How well do first-principles methods describe DyNi4B (P6/mmm)?

Lattice constant c: lab: 6.966 Å (298 K) | calculated: PBE 6.944 Å
Lattice constant a: lab: 5 Å (298 K); 4.986 Å (298 K) | calculated: PBE 4.962 Å